First-principles data

Crystal, Symmetry, System, Theory, Remark, Result
H3LiO5S, #33, "O vacancy, crystallographic site 4a located at 0.01, 0.3, 0.47", r²SCAN with HSE06 band edges, further charges may be stable, (+2/0) thermodynamic transition level above the valence band edge 2.84 eV; (+2/0) thermodynamic transition level below the conduction band edge 4.85 eV
C40 chromium disilicide, -, "Cr–Si antisite pair, charge: 0", r2SCAN, -, antisite pair formation energy (nearby sites) 5.15 eV
CaFeGaO4, Cmcm, "(010) surface, ending in half a plane of O over FeGa", r²SCAN+U, -, local moment on the iron atoms nearest the surface 3.71 μB
Pd3Se2 (01-12) surface, #155, "top layer a half-occupied layer of Pd, then Pd and 2 Se", r2SCAN, -, E_vac − EF 5.03 eV
C10H8N2O6V2Zn, #2, -, r²SCAN+rVV10, -, E_exf (unrelaxed layer) 40.7 meV Å⁻²; interlayer d-spacing of the bulk 9.71 Å; shortest interlayer contact 2.23 Å
Sc5Al, Cmmm, "(110) surface, ending in half a plane of Sc over Sc and Sc", r2SCAN, -, change in distance of the outermost Sc atoms from the slab midplane on relaxation -0.13 Å
CdZnSe2, I-42d, "Ni on Zn's site, in the growth that favours it most", r²SCAN+rVV10 with HSE06 band edges, -, formation energy E_f of the defect with charge +2 for a Fermi level at the top of the valence band 0.93 eV; formation energy E_f of the defect with charge +1 for a Fermi level at the top of the valence band 0.22 eV; formation energy E_f of the defect with charge 0 for a Fermi level at the top of the valence band 0.51 eV; formation energy E_f of the defect with charge -1 for a Fermi level at the top of the valence band 2.32 eV
orthorhombic strontium bismuth tantalate, #36, "N on the O site, 8b position, fractional coordinates 0.16, 0.32, 0.48", r²SCAN with HSE06 band edges, further charges may be stable, number of unpaired electrons per defect of charge +3 2; number of unpaired electrons per defect of charge -1 0.00